Compound & System & Theory & Remark & ²⁹Si A-tensor principal component of least magnitude [MHz] & Intermediate-magnitude principal value of the ²⁹Si hyperfine tensor [MHz] & ²⁹Si principal hyperfine coupling constant of largest magnitude [MHz] \\
\hline
c-silicon & complex formed by a substitutional Sb impurity and a substitutional Te impurity, charge 0, spin 1/2, about C3v symmetry, nucleus: Si with 4 Si at 2.35 to 2.36 Å, 3.87 Å from the atom with the most spin, mean of 3 alike & HSE06 & the cell is far too small for this state; the isotropic part lacks core polarization & -8.02 & -8.13 & -10.5 \\